Simulation summary

Sc in Fm-3m by vdW-DF => N(E) within ~0.4 eV of EF 1.914 states/eV per atom
alpha-molybdenum digermanide by optB86b-vdW => N(E) within ~0.4 eV of EF 0.142 states/eV per atom
NbWS2Se2 in Pm, As_{Se} (site 4 of 4), As doping level: 25% by r2SCAN+rVV10 => N(E) within ~0.4 eV of EF 0.547 states/eV per atom
ditantalum silicide in I4/mcm by GGA-PBE => N(E) within ~0.4 eV of EF 0.577 states/eV per atom
tetragonal yttrium dicarbide by rSCAN => N(E) within ~0.4 eV of EF 0.258 states/eV per atom
ordered Ba0.5Sr0.5 in Pm-3m, Na_{Ba}, on 1 of 16 sublattice sites by GGA-PBE => N(E) within ~0.4 eV of EF 1.480 states/eV per atom
Pd2Si in P-62m, Ga substituting for Si (site 2 of 2), 11.1% Ga by rVV10 => N(E) within ~0.4 eV of EF 0.266 states/eV per atom
Pt2Ni5 in R-3m, Fe_{Ni} (site 1 of 3), Fe doping level: 5% by GGA-PBEsol (remark: doubtful) => N(E) within ~0.4 eV of EF 1.359 states/eV per atom, degree of spin polarisation around EF -61.67 %, total magnetic moment per cell 17.68 Bohr magnetons, largest atomic spin magnetic moment 2.958 Bohr magnetons
PdAu in R-3m, Cd_{Au}, +0.8% biaxial strain in the (0001) plane (cubic {111}), 1 in 16 substituted by GGA-PBEsol => N(E) within ~0.4 eV of EF 0.611 states/eV per atom
HfZrTiN3 in P3m1, neutral V_{Zr}, 24-atom host supercell by WC => N(E) within ~0.4 eV of EF 0.316 states/eV per atom
ordered SnAs0.75P0.25 in Pm-3m by GGA-PBE => N(E) within ~0.4 eV of EF 0.341 states/eV per atom
SrAl4 in I4/mmm, Na_{Sr}, on 1 of 5 sublattice sites by RPBE => N(E) within ~0.4 eV of EF 0.278 states/eV per atom
Li4PtPdGa2 in R3m by GGA-PBE => N(E) within ~0.4 eV of EF 0.326 states/eV per atom
MoGeSi in Pmn21, Al substituting for Ge (10-fold site), 25% Al by r²SCAN => N(E) within ~0.4 eV of EF 0.234 states/eV per atom
W2AlN in P6_3/mmc by LDA => N(E) within ~0.4 eV of EF 0.556 states/eV per atom
AuCu3-type YSn3, Hf_{Y}, Hf doping level: 25% by LDA (remark: doubtful) => N(E) within ~0.4 eV of EF 0.518 states/eV per atom
Ge3Si2C in P3m1, neutral V_{Ge} (next to 3 Ge and 1 Si), 24-atom host supercell by rSCAN (remark: doubtful) => N(E) within ~0.4 eV of EF 0.207 states/eV per atom
HfTaC2 in P4/mmm, O_{C} (next to 2 Hf and 4 Ta), on 1 of 16 sublattice sites by GGA-PBEsol => N(E) within ~0.4 eV of EF 0.257 states/eV per atom
Si7C in Amm2, neutral O interstitial, 32-atom cell by r²SCAN => N(E) within ~0.4 eV of EF 0.068 states/eV per atom
mercury in P6/mmm, neutral O_{i}, 27-atom host supercell by GGA-PBE => N(E) within ~0.4 eV of EF 0.192 states/eV per atom
InGaSb2 in Cm, Te substituting for Sb (next to 1 Ga and 3 In), under +2% of biaxial strain in the (11-20) plane ({110} on the underlying cubic axes), 1 in 18 by r²SCAN => N(E) within ~0.4 eV of EF 0.109 states/eV per atom
TaNiSi in F-43m by revPBE => N(E) within ~0.4 eV of EF 0.685 states/eV per atom
Co8Si3Ge in Pm by GGA-PBE => N(E) within ~0.4 eV of EF 0.984 states/eV per atom, degree of spin polarisation around EF -13.15 %, largest atomic spin magnetic moment 0.554 Bohr magnetons
TiSnSe4, Sb_{Sn} in a sheet, Sb doping level: 25% by r²SCAN => N(E) within ~0.4 eV of EF 0.202 states/eV per atom